Calculated properties

gaseous GaHF, name: fluorohydridogallium | ωB97M-V without VV10//ωB97X-D3(BJ) | dipole moment 2.39 D
gaseous GeF3(NH2), name: aminotrifluorogermane | ωB97M-V without VV10//ωB97X-D3(BJ) | dipole moment 3.35 D
gaseous YCp2Et | PBE0-D3(BJ) | dipole moment 0.69 D | HOMO energy -5.67 eV | calculated HOMO-LUMO gap 4.61 eV | zero-point energy 604.3 kJ/mol | standard entropy at 298 K 496 J/(mol K) | harmonic wavenumber of the strongest infrared band 791 cm-1
gaseous NbCl4(NiPr2) | PBE0-D3(BJ) | dipole moment 5.87 D | HOMO energy -7.63 eV | calculated HOMO-LUMO gap 4.20 eV | zero-point energy 526.7 kJ/mol | standard entropy at 298 K 561 J/(mol K) | harmonic wavenumber of the strongest infrared band 368 cm-1